Simulation summary

clean Mo(110) surface after uptake of 14.3 S atoms/nm², in-plane supercell area: 0.84 nm2 by r2SCAN+rVV10 (remark: a rebuilt layer, which a real surface needn't reach; from a provisional projection) → initial-state average ICOHP of the back bonds to Mo left unbroken, for surface Mo that gains 1 added S neighbors -2.03 eV, mean ICOHP of the intact Mo–Mo back bonds after modification, for surface Mo bonded to 1 added S -1.90 eV